Computed values

Formula & Space group & Case & Theory & Remark & Result \\
\hline
LiTlCl$_4$ & C2/m & - & MACE-MPA-0+D3(BJ) (machine-learned potential) & - & shear modulus (VRH average) 8.65 GPa; Young's modulus E in the Hill approximation 21.68 GPa; ν$_{VRH}$ 0.253 \\
Mo$_6$PtAl & P$\bar{4}$m2 & neutral molybdenum antisite on the platinum site, vs. pure elements, 32 atoms/cell & SevenNet-0 (machine-learned potential) & - & defect formation energy 0.73 eV \\
WMn2Si & P4/mmm & Ge substituting for Si, 1 in 8 & HSE12 & doubtful & cell spin magnetic moment 0.000 μB \\
Hf$_2$Zr$_2$N$_3$ & P$\bar{1}$ & neutral zirconium-site vacancy, vs. pure elements, 28 atoms/cell & r2SCAN meta-GGA & - & defect formation energy 3.01 eV \\
CaGa$_3$Al & I4mm & (100) surface plane, thickness t = 10.8 Å & LDA+SOC & doubtful: it includes the strain energy of another functional's geometry & surface formation energy 0.88 J/m^2 \\
Ir3NiB3 & R-3 & neutral Ni-on-Ir antisite, 28-atom cell, from the pure elements & PET-OMat-S (machine-learned potential) & - & defect formation energy 0.12 eV \\
YTiGe & I4/mmm & - & SevenNet-0 (machine-learned potential) & - & formation energy per atom -0.74 eV/atom \\
SrAl & - & film, in (10$\bar{1}$0) orientation,, thickness of about 12 Å, with substitution of the outermost Al by In & DFT (PBEsol) & - & mean nearest-neighbour distance 2.981 angstrom; thickness d from the bottommost to the topmost atom 10.89 angstrom; nearest-neighbour separation between a substitutional atom and the host film 2.665 angstrom \\